Computed values

HSE06 gives CO2 (P6_222, hexagonal) a calculated band gap Eg of 8.28 eV.
PBE+D4 predicts that Cd6S3Se2Te (Cm, monoclinic) (remark: doubtful: it includes the strain energy of another functional's geometry) has an E_f of -0.63 eV per atom.